Calculated properties

Mg3 adsorbed on single-layer 1T-PtSe2, lowest form found, unreacted with the surface / rev-vdW-DF2 (remark: the same calculation in r2SCAN+rVV10 missed its lab check; rests on an intact structure that is metastable against reacting with the surface) / E_b/n relative to isolated adatoms (positive = attractive) 0.05 eV / E_detach (one atom to an isolated adatom) 0.18 eV / energy per atom above the bulk-metal reference 0.52 eV / cohesive energy per atom of the adsorbed cluster, including its bonding to the surface, vs. free atoms (positive = bound) 0.85 eV
Sn5 supported on trimethylsilylated α-cristobalite SiO2(101) with OSiMe3 and OH surface densities of 2.4 and 2.4 nm⁻², respectively, lowest form found, unreacted with the surface / rev-vdW-DF2 (remark: the same calculation in r2SCAN+rVV10 missed its lab check; an atom lies within the surface; may include a change of the surface itself; includes the cost of raising sunken adatoms to the surface) / E_b/n relative to isolated adatoms (positive = attractive) 1.96 eV / E_detach (one atom to an isolated adatom) 2.60 eV
cluster of 4 cobalt atoms on a bare (10-10)-oriented wurtzite ZnO substrate, lowest form found, unreacted with the surface / r2SCAN+rVV10 (remark: this method missed its lab check; rests on an intact structure that is metastable against reacting with the surface; the flat form isn't level) / E_b/n relative to isolated adatoms (positive = attractive) 0.69 eV / E_detach (one atom to an isolated adatom) 1.01 eV / cohesive energy per atom of the adsorbed cluster, including its bonding to the surface, vs. free atoms (positive = bound) 3.17 eV / ΔE of fission into supported clusters of size 2 and 2 1.07 eV
Pd_2 cluster on the bare buckled-dimer Ge(100) surface in its p(2×2) cell, lowest form found, including any reaction with the surface / DFT-PBEsol (remark: the same calculation in r2SCAN+rVV10 missed its lab check; an atom lies within the surface; the lowest form lies wholly beneath the top layer; it reacts with the surface, and a lower structure may well be missing) / E_b/n relative to isolated adatoms (positive = attractive) -0.16 eV / energy per atom above the bulk-metal reference -0.15 eV / cohesive energy per atom of the adsorbed cluster, including its bonding to the surface, vs. free atoms (positive = bound) 4.60 eV
supported Al_2 cluster on bare RuO2(110), lowest form found, unreacted with the surface / DFT-PBEsol (remark: the same calculation in r2SCAN+rVV10 missed its lab check; rests on an intact structure that is metastable against reacting with the surface; the slab's magnetism may be an artefact) / E_b/n relative to isolated adatoms (positive = attractive) 0.55 eV / E_detach (one atom to an isolated adatom) 1.10 eV / energy per atom above the bulk-metal reference -1.30 eV / cohesive energy per atom of the adsorbed cluster, including its bonding to the surface, vs. free atoms (positive = bound) 5.11 eV
supported Mg_4 cluster on bare NiAl(110), lowest form found, unreacted with the surface / RPBE (remark: the same calculation in r2SCAN+rVV10 missed its lab check) / E_b/n relative to isolated adatoms (positive = attractive) 0.08 eV / E_detach (one atom to an isolated adatom) 0.18 eV / energy per atom above the bulk-metal reference -0.10 eV / cohesive energy per atom of the adsorbed cluster, including its bonding to the surface, vs. free atoms (positive = bound) 1.44 eV / ΔE of fission into supported clusters of size 2 and 2 0.29 eV
Sb_2 cluster on the bare buckled-dimer Si(100) surface in its p(2×2) cell, lowest form found, unreacted with the surface / rev-vdW-DF2 (remark: the same calculation in r2SCAN+rVV10 missed its lab check; the intact adatom is only metastable) / E_b/n relative to isolated adatoms (positive = attractive) 0.76 eV / E_detach (one atom to an isolated adatom) 1.51 eV
cluster of 5 Re atoms on the clean β-Si3N4(0001) surface, lowest form found, unreacted with the surface / r2SCAN+rVV10 (remark: this method missed its lab check; the surface is metastable, as it has a lower form; the flat form isn't level) / E_b/n relative to isolated adatoms (positive = attractive) 0.40 eV / E_detach (one atom to an isolated adatom) -0.35 eV / energy per atom above the bulk-metal reference 1.81 eV / cohesive energy per atom of the adsorbed cluster, including its bonding to the surface, vs. free atoms (positive = bound) 6.15 eV
Cu_2/F-TiN(111) (full F layer on the next N sites), lowest form found, unreacted with the surface / RPBE (remark: the same calculation in r2SCAN+rVV10 missed its lab check; the intact adatom is only metastable; an idealized termination) / E_b/n relative to isolated adatoms (positive = attractive) 1.03 eV / E_detach (one atom to an isolated adatom) 2.07 eV
Re cluster with 6 atoms on Ir(111), lowest form found, unreacted with the surface / RPBE (remark: the same calculation in r2SCAN+rVV10 missed its lab check) / E_b/n relative to isolated adatoms (positive = attractive) 0.95 eV / E_detach (one atom to an isolated adatom) 1.38 eV / energy per atom above the bulk-metal reference 1.21 eV / cohesive energy per atom of the adsorbed cluster, including its bonding to the surface, vs. free atoms (positive = bound) 5.84 eV / ΔE of fission into supported clusters of size 4 and 2 2.16 eV / ΔE of fission into supported clusters of size 3 and 3 1.70 eV
Mo_3/(2×1)-O/W(110) (θ_O = 0.5 ML, O at 3-fold hollow sites), lowest form found, including any reaction with the surface / DFT-PBEsol (remark: the same calculation in r2SCAN+rVV10 missed its lab check; it reacts with the surface, and a lower structure may well be missing) / E_b/n relative to isolated adatoms (positive = attractive) 1.24 eV
3-atom platinum cluster on the bare (110) surface of rutile TiO2, lowest form found, unreacted with the surface / DFT-PBEsol (remark: the same calculation in r2SCAN+rVV10 missed its lab check; depends on the slab's thickness) / E_b/n relative to isolated adatoms (positive = attractive) 1.45 eV / E_detach (one atom to an isolated adatom) 2.65 eV / energy per atom above the bulk-metal reference 2.26 eV
Fe_6 cluster on monolayer WS2, lowest form found, unreacted with the surface / rev-vdW-DF2 (remark: the same calculation in r2SCAN+rVV10 missed its lab check; a cluster changed between flat and heaped in this method; the flat form isn't level) / E_b/n relative to isolated adatoms (positive = attractive) 1.17 eV / E_detach (one atom to an isolated adatom) 2.03 eV / energy per atom above the bulk-metal reference 1.91 eV / cohesive energy per atom of the adsorbed cluster, including its bonding to the surface, vs. free atoms (positive = bound) 3.13 eV
Pd3 adsorbed on single-layer 1T-SnS2, lowest form found, unreacted with the surface / rev-vdW-DF2 (remark: the same calculation in r2SCAN+rVV10 missed its lab check; rests on an intact structure that is metastable against reacting with the surface) / E_b/n relative to isolated adatoms (positive = attractive) -0.31 eV / E_detach (one atom to an isolated adatom) -0.36 eV / energy per atom above the bulk-metal reference 0.92 eV / cohesive energy per atom of the adsorbed cluster, including its bonding to the surface, vs. free atoms (positive = bound) 3.10 eV
a 6-atom Re cluster on hydroxylated α-Al2O3(0001), with 15.3 bridging OH per nm², lowest form found, unreacted with the surface / rev-vdW-DF2 (remark: the same calculation in r2SCAN+rVV10 missed its lab check; rests on an intact structure that is metastable against reacting with the surface) / E_b/n relative to isolated adatoms (positive = attractive) 4.25 eV / E_detach (one atom to an isolated adatom) 6.49 eV / energy per atom above the bulk-metal reference 3.23 eV / cohesive energy per atom of the adsorbed cluster, including its bonding to the surface, vs. free atoms (positive = bound) 4.85 eV / ΔE of fission into supported clusters of size 4 and 2 7.30 eV / ΔE of fission into supported clusters of size 3 and 3 7.96 eV
Mg cluster with 3 atoms on Al(111), lowest form found, unreacted with the surface / RPBE (remark: the same calculation in r2SCAN+rVV10 missed its lab check; a much lower form may have been missed; the program warned about an electronic state) / E_b/n relative to isolated adatoms (positive = attractive) 0.22 eV / E_detach (one atom to an isolated adatom) 0.39 eV / energy per atom above the bulk-metal reference 0.30 eV / cohesive energy per atom of the adsorbed cluster, including its bonding to the surface, vs. free atoms (positive = bound) 1.03 eV
Cu_5 cluster on the clean m-WO3(001) surface, lowest form found, unreacted with the surface / rev-vdW-DF2 (remark: the same calculation in r2SCAN+rVV10 missed its lab check) / E_b/n relative to isolated adatoms (positive = attractive) -0.45 eV / E_detach (one atom to an isolated adatom) -0.70 eV / energy per atom above the bulk-metal reference 0.91 eV / cohesive energy per atom of the adsorbed cluster, including its bonding to the surface, vs. free atoms (positive = bound) 2.69 eV / ΔE of fission into supported clusters of size 3 and 2 -0.19 eV
Ir_3/NiSi(010), bare surface, Pnma with b < a and b < c, lowest form found, including any reaction with the surface / RPBE (remark: the same calculation in r2SCAN+rVV10 missed its lab check; may include a change of the surface itself; it reacts with the surface, and a lower structure may well be missing; the thin slab distorts; the surface is metastable, as it has a lower form) / E_b/n relative to isolated adatoms (positive = attractive) 0.03 eV
Pd_5 cluster on monolayer MoTe2, lowest form found, unreacted with the surface / DFT-PBEsol (remark: the same calculation in r2SCAN+rVV10 missed its lab check) / E_b/n relative to isolated adatoms (positive = attractive) 0.19 eV / energy per atom above the bulk-metal reference 1.30 eV / cohesive energy per atom of the adsorbed cluster, including its bonding to the surface, vs. free atoms (positive = bound) 3.14 eV
a 4-atom Pd cluster on bare CoSi2(111), ending in a Si-Co-Si trilayer, lowest form found, unreacted with the surface / RPBE (remark: the same calculation in r2SCAN+rVV10 missed its lab check) / E_b/n relative to isolated adatoms (positive = attractive) -0.37 eV / E_detach (one atom to an isolated adatom) 0.01 eV / cohesive energy per atom of the adsorbed cluster, including its bonding to the surface, vs. free atoms (positive = bound) 3.77 eV
supported Bi_6 cluster on bare GaAs(110), lowest form found, unreacted with the surface / DFT-PBEsol (remark: the same calculation in r2SCAN+rVV10 missed its lab check) / E_b/n relative to isolated adatoms (positive = attractive) 0.78 eV / E_detach (one atom to an isolated adatom) 1.22 eV / cohesive energy per atom of the adsorbed cluster, including its bonding to the surface, vs. free atoms (positive = bound) 2.91 eV / ΔE of fission into supported clusters of size 4 and 2 0.93 eV / ΔE of fission into supported clusters of size 3 and 3 1.87 eV
supported Pd_6 cluster on bare ZrN(100), lowest form found, unreacted with the surface / DFT-PBEsol (remark: the same calculation in r2SCAN+rVV10 missed its lab check) / E_b/n relative to isolated adatoms (positive = attractive) 0.63 eV / E_detach (one atom to an isolated adatom) 0.47 eV / energy per atom above the bulk-metal reference 0.48 eV / cohesive energy per atom of the adsorbed cluster, including its bonding to the surface, vs. free atoms (positive = bound) 3.96 eV / ΔE of fission into supported clusters of size 4 and 2 0.85 eV / ΔE of fission into supported clusters of size 3 and 3 1.35 eV
a 4-atom Pd cluster on monolayer MoSe2, lowest form found, unreacted with the surface / r2SCAN+rVV10 (remark: this method missed its lab check) / E_b/n relative to isolated adatoms (positive = attractive) 0.25 eV / E_detach (one atom to an isolated adatom) 0.50 eV / cohesive energy per atom of the adsorbed cluster, including its bonding to the surface, vs. free atoms (positive = bound) 2.73 eV / ΔE of fission into supported clusters of size 2 and 2 0.82 eV
a 6-atom Pd cluster on Ti(0001), lowest form found, unreacted with the surface / r2SCAN+rVV10 (remark: this method missed its lab check; the slab's magnetism may be an artefact) / E_b/n relative to isolated adatoms (positive = attractive) 0.29 eV / cohesive energy per atom of the adsorbed cluster, including its bonding to the surface, vs. free atoms (positive = bound) 5.27 eV / ΔE of fission into supported clusters of size 3 and 3 0.59 eV
a 6-atom Re cluster on bare β-Mo2N(001), lowest form found, unreacted with the surface / DFT-PBEsol (remark: the same calculation in r2SCAN+rVV10 missed its lab check; a larger cell may hold a lower, longer shape; rests on an intact structure that is metastable against reacting with the surface) / E_b/n relative to isolated adatoms (positive = attractive) 1.17 eV / E_detach (one atom to an isolated adatom) 1.28 eV / energy per atom above the bulk-metal reference 1.58 eV / cohesive energy per atom of the adsorbed cluster, including its bonding to the surface, vs. free atoms (positive = bound) 7.20 eV / ΔE of fission into supported clusters of size 4 and 2 2.96 eV / ΔE of fission into supported clusters of size 3 and 3 3.09 eV